Simulation summary

crystal  symmetry  system  method  remark  result
orthorhombic Co2PtNi  Cmmm  -  GGA-PBEsol  -  crystallographic density D_x 13.03 g/cm^3; average nearest-neighbor distance 2.529 angstrom; cell parameter a 5.059 angstrom; cell parameter along the b axis 7.259 angstrom; cell length c 2.580 angstrom; average distance from the Co site to its 12 nearest neighbors 2.558 angstrom
monoclinic ordered LiGa0.5Al0.5O2  C2/m  under biaxial strain of -1.5% in the (010) plane  GGA-PBE  doubtful  direction-averaged hole mass m_h (harmonic mean) 1.676 m0
rhombohedral GaAlNP  R3m  -  GGA-PBEsol  -  formation energy from the elements -0.51 eV per atom
C  Fd-3m  -3% uniaxial strain along [001]  LDA  -  strain energy per atom 17.13 meV/atom; uniaxial tensile stress (negative in compression) -32.61 GPa
monoclinic ordered MgI0.25Br1.75  Cm  -  AM05  -  formation energy from the elements -1.46 eV per atom
rhombohedral indium gallium zinc oxide  R3m  uniaxial [0001] strain of -4.5%, laterally clamped  PET-OMAD-S (machine-learned potential)  -  strain energy per atom 19.84 meV/atom; uniaxial tensile stress (negative in compression) -12.49 GPa
α-tin(II) oxide  -  under biaxial strain of +2% in the (001) plane  r²SCAN+D3(BJ)  doubtful  strain energy per atom 7.530 meV/atom
orthorhombic Ta3VW2N6  Pmm2  -  PET-OMAD-S (machine-learned potential)  without LO-TO splitting  highest Γ-point phonon frequency 634 cm-1
6H-zinc monosulfide  P63mc  ε_biax = +1.6% in the (0001) plane, all other strains zero  PET-OMat-S (machine-learned potential)  -  strain energy per atom 5.326 meV/atom; mean in-plane normal stress in the tension-positive convention 2.535 GPa
Li2IrWO6  R-3  -  PET-OMat-S (machine-learned potential)  -  G_H 85.51 GPa; Hill-averaged Young's modulus 216.3 GPa; elastic stiffness coefficient c11 256.3 GPa; elastic stiffness coefficient c12 67.90 GPa; elastic stiffness coefficient c13 122.6 GPa; elastic stiffness coefficient c33 248.7 GPa
trigonal ordered Sn0.25Ge0.625Si0.125  P3m1  -  SevenNet-l3i5 (machine-learned potential)  -  V/N 26.2 A^3/atom
trigonal palladium ditelluride  P-3m1  [1-100]–[0001] shear strain: +3.38%  LDA+SOC  -  electronic DOS in a window of about ±0.2 eV centered on the Fermi energy 0.489 states/eV per atom
triclinic GaInSiGeO7  P1  -  LDA  -  theoretical band gap 2.45 eV
hexagonal MoSeTe  P63mc  under biaxial strain of +1% in the (0001) plane  GW (G0W0@PBE)  -  theoretical band gap 0.87 eV
Ca4AsSbO  I4mm  -  GGA-PBEsol  -  cell parameter a 4.552 angstrom; cell length c 15.97 angstrom; crystallographic density D_x 3.743 g/cm^3; average nearest-neighbor distance 2.598 angstrom
orthorhombic ordered Si0.5Ge0.25Sn0.25  Pmm2  +1% axial strain in the [001] direction  GGA-PBEsol  -  cell parameter a 4.043 angstrom; cell parameter along the b axis 4.065 angstrom; cell length c 5.841 angstrom; crystallographic density D_x 4.281 g/cm^3; average nearest-neighbor distance 2.451 angstrom; distance from tin to the closest atom in its first coordination shell 2.569 angstrom